Calculated properties

HISS gives an O vacancy with 2 N in place of 2 O beside it near the interface of Al2O3 on cation-terminated In0.5Ga0.5As(001) (0.1 Å from interface 1 into the In₀.₅Ga₀.₅As, whose upper (001) face is cation-terminated and abuts Al₂O₃) (remark: one site in one model; the same calculation in HSE06 missed its lab check) a transition level above valence band of In0.5Ga0.5As (0/-1) of 0.71 eV.